Zr₂Ba₃O₇ in No. 139 by HSE06 => theoretical direct gap E_g^dir 4.87 eV, D_calc 6.13 g/cc, energy above the lowest-energy combination of other phases -3 meV atom⁻¹
cubic indium arsenide in No. 216 by r²SCAN+rVV10 => theoretical direct gap E_g^dir 0.13 eV [experimental value: band gap 0.36 eV (cubic, 300 K)]
Li₅GeN₃ in No. 44 by HSE06 => theoretical direct gap E_g^dir 3.06 eV
MnBO₃ in No. 148 by PBE => theoretical direct gap E_g^dir 0.47 eV